| Crystal | System | Method | Remark | Result |
|---|---|---|---|---|
| a free-standing (100) film of 16 cation layers cut from tetragonal (P42/nmc) Hf0.5Zr0.5O2 | indexed on a 3.6 × 3.6 × 5.2 Å cell, Hf and Zr in alternate planes, bare | one-shot HSE06 on r²SCAN+rVV10 orbitals and geometries | not checked against measurements; the k-mesh can miss a band edge | mean electron affinity χ of the two faces, referenced to the bulk conduction band minimum 0.88 eV |
| vacuum-separated ZrO2 (001) slab containing 3 cation planes and constructed from the non-centrosymmetric orthorhombic structure (space group Pca2_1) | P ∥ c, OH⁻(ads) on the P+ face and H⁺(ads) on the P− face, 1 of each per 27 Å² cell | one-shot HSE06 on r²SCAN+rVV10 orbitals and geometries | not checked against measurements; sensitive to the arrangement of H; the k-mesh can miss a band edge | electron affinity from the bulk CBM at the positive polar surface 2.03 eV; bulk-based EA of the negatively polarized surface 2.27 eV |
| a free-standing (111) film of 5 cation layers cut from polar orthorhombic (Pca21) HfO2 | polar axis c, with 1 × (OH⁻ added on the positive face and H⁺ added on the negative face) per 45 Å² cell | one-shot HSE06 on r²SCAN+rVV10 orbitals and geometries | not checked against measurements; sensitive to the arrangement of H; the k-mesh can miss a band edge | electron affinity from the bulk CBM at the positive polar surface 1.53 eV; bulk-based EA of the negatively polarized surface 1.04 eV |
| freestanding anatase (I41/amd) TiO2 (110) slab with 12 cation layers | bare surfaces | one-shot HSE06 on r²SCAN+rVV10 orbitals and geometries | not checked against measurements; one-shot gaps come out too wide in this compound; the k-mesh can miss a band edge | mean electron affinity χ of the two faces, referenced to the bulk conduction band minimum 3.92 eV |